Computed values

(0001)-oriented α-Al2O3 with its surface hydroxylated to 15.3 bridging OH per nm², C atom (in C9H24HfN3; bonded to 3 H and N; one of 3 alike) of the adsorbed product of the step O-H* + Hf(NEtMe)4 → O-Hf(NEtMe)3* + HNEtMe, adsorbed at an areal density of 0.73/nm² / PBEsol ΔSCF on r2SCAN+rVV10 geometries (remark: its lab check passed, but had no case like this; the product may have lower forms) / C 1s BE (vs. E_vac of the adsorbate-free surface, one-point calibration to experiment) 289.26 eV
bare Rh(111), C atom (in C5H5Mg; bonded to H, 2 C and Mg; one of 5 alike) of reacted MgCp2 (split into C5H5Mg (on Rh) and C5H5 (on Rh)), coverage 1.01 per nm² / r2SCAN ΔSCF on r2SCAN+rVV10 geometries (remark: its lab check passed, but had no case like this; other products may be lower; a charge-transfer final state, so the main line may lie higher) / C 1s core-electron binding energy (CEBE) from E_F on a scale anchored to one measured line 284.16 eV
(101) surface of α-cristobalite SiO2 with a single-silanol density of 4.9 nm⁻², C atom (in C6H19GaN3; bonded to 3 H and N; C-N 1.44 Å; one of 4 alike) of reacted Ga(NMe2)3 (turned into C6H19GaN3 (with H from the slab, on O)), adsorbed at an areal density of 0.61/nm² / HSE06 ΔSCF on r2SCAN+rVV10 geometries (remark: its lab check passed, but had no case like this; other products may be lower) / C 1s BE (vs. E_vac of the adsorbate-free surface, one-point calibration to experiment) 291.37 eV
gaseous pentamethylcyclopentadiene (C5Me5H), C atom (bonded to 3 H and C; C-C 1.53 Å), isolated gas-phase molecule / r2SCAN ΔSCF on r2SCAN+rVV10 geometries / C 1s ionization potential (IP, relative to vacuum, aligned to one experimental line) 290.27 eV / C 1s CLS relative to C coordinated to 4 H in an isolated CH4 molecule -0.58 eV / C 1s BE shift, initial-state part (reference: C bonded to 4 H in gas-phase CH4) 0.31 eV / C 1s final-state shift (screening part only) vs. C bonded to 4 H in CH4(g) -0.89 eV
bare Ru(0001), C atom (bonded to 3 H and F) of intact adsorbed CH3F, coverage 0.99 per nm² / r2SCAN ΔSCF on r2SCAN+rVV10 geometries (remark: its lab check passed, but had no case like this) / C 1s core-electron binding energy (CEBE) from E_F on a scale anchored to one measured line 286.78 eV
bare cubic TaN(100), distorted, C atom (bonded to 3 H and O) of intact adsorbed MeOH, coverage 0.65 per nm² / PBEsol ΔSCF on r2SCAN+rVV10 geometries (remark: its lab check passed, but had no case like this; the thin slab distorts; the surface is metastable, as it has a lower form; the slab is probably too thin, so it may be 0.4 eV off) / C 1s core-electron binding energy (CEBE) from E_F on a scale anchored to one measured line 287.47 eV
clean Si(100)-p(2×2) with buckled dimers, C atom (bonded to 2 H, C and Ga; C-C 1.52 Å, C-Ga 2.04 Å) of intact adsorbed GaEt3, adsorbed at an areal density of 0.85/nm² / PBEsol ΔSCF on r2SCAN+rVV10 geometries (remark: its lab check passed, but had no case like this; at best metastable, as a reacted form is lower) / C 1s BE (vs. E_vac of the adsorbate-free surface, one-point calibration to experiment) 288.19 eV
RuAl(110) (clean surface), C atom (bonded to 2 O and C, and to Ru of the surface) of intact adsorbed CF3COOH, adsorbed at an areal density of 1.00/nm² / RPBE ΔSCF on r2SCAN+rVV10 geometries (remark: its lab check passed, but had no case like this) / C 1s core-electron binding energy (CEBE) from E_F on a scale anchored to one measured line 286.90 eV
bare NiAl(110), C atom (bonded to 3 H and C) of intact adsorbed HNEtMe, coverage 1.08 per nm² / PBEsol ΔSCF on r2SCAN+rVV10 geometries (remark: its lab check passed, but had no case like this; the hole is probably overscreened in this small cell; a charge-transfer final state, so the main line may lie higher) / C 1s core-electron binding energy (CEBE) from E_F on a scale anchored to one measured line 285.96 eV
hydroxylated m-HfO2(-111) slab with 2.3 singly coordinated and 2.3 bridge-bonded OH groups per nm² of surface, C atom (bonded to 3 H and C) of intact adsorbed EtI, adsorbed at an areal density of 0.76/nm² / r2SCAN ΔSCF on r2SCAN+rVV10 geometries (remark: its lab check passed, but had no case like this) / C 1s BE (vs. E_vac of the adsorbate-free surface, one-point calibration to experiment) 290.17 eV
amorphous Si3N4 surface with 4.3 NH2 and 4.3 NH groups per nm², C atom (in C7H6O; bonded to 3 C) of reacted benzaldehyde (inserted into a surface Si-N bond), adsorbed at an areal density of 0.86/nm² / PBEsol ΔSCF on r2SCAN+rVV10 geometries (remark: its lab check passed, but had no case like this; one small patch, and a learned potential made the glass; the surface is metastable, as it has a lower form; other products may be lower) / C 1s BE (vs. E_vac of the adsorbate-free surface, one-point calibration to experiment) 289.61 eV
TiN(100) (clean surface), C atom (bonded to H and 2 N; C-N 1.32 to 1.34 Å) of intact adsorbed 1,2,4-triazole, adsorbed at an areal density of 0.86/nm² / r2SCAN ΔSCF on r2SCAN+rVV10 geometries (remark: its lab check passed, but had no case like this; a charge-transfer final state, so the main line may lie higher) / C 1s core-electron binding energy (CEBE) from E_F on a scale anchored to one measured line 286.74 eV